Calculated properties

r2SCAN+rVV10 run on orthorhombic Y2Se [Cmcm, no. 63] finished: nearest neighbours (Y–Se) = 2.85 Å
r2SCAN+U+rVV10 run on Na2Co2(C2O4)3·2H2O [P21/c] finished: elastic constant (C46) = 1.5 GPa